Simulation summary

According to RPBE//r2SCAN+rVV10, a neutral B atom on In's site in clean (2×2)-reconstructed InN(0001) with indium adatoms (periodic surface cell, 1.30 nm²) (remark: r2SCAN+rVV10 missed its lab check) has a segregation energy from the fifth atomic layer to a threefold site in the top atomic layer (negative if favorable) of -1.72 eV.